First-principles data

Formula & Space group & Theory & Reflectance (450 nm) [%] & Reflectance (550 nm) [%] & Reflectance (633 nm) [%] & Reflectance (650 nm) [%] \\
\hline
MgNi4Si2 & I4/mcm & r²SCAN & 39 & 49 & 57 & 58 \\
CaAg$_8$Zn$_4$ & #139 & r²SCAN & 78 & 81 & 81 & 82 \\
Ba$_3$Ge$_2$Sb$_2$ & #71 & r2SCAN+rVV10 & 37 & 34 & 34 & 35 \\
ScHfGe & #129 & r²SCAN & 52 & 51 & 48 & 46 \\
PdCuZn2 & Fm-3m & r²SCAN & 44 & 83 & 95 & 95 \\
Sr2AgZn5 & Cmcm & r²SCAN & 69 & 69 & 72 & 72 \\
CaMg8Rh4 & I4/mmm & r²SCAN & 46 & 55 & 57 & 58 \\
NaZn13-type BaCu$_{13}$ & - & r²SCAN & 55 & 62 & 65 & 65 \\